Simulation summary

Compound  Symmetry  System  Functional  Result
AgAlCuGaSe2Te2  C2  (1+1) SL  HSE  mean Ga–neighbor distance (4 nearest neighbors) 2.542 Å; mean Al–neighbor distance (4 nearest neighbors) 2.511 Å
Ga2SSeTe  Cc  -  HSE  mean Ga–neighbor distance (4 nearest neighbors) 2.463 Å
ordered In0.5Ga0.5P  Cmmm  (1+1) SL  HSE  mean Ga–neighbor distance (4 nearest neighbors) 2.389 Å
InGaBiAs  Pmm2  1 + 1 superlattice  r²SCAN  mean Ga–neighbor distance (4 nearest neighbors) 2.633 Å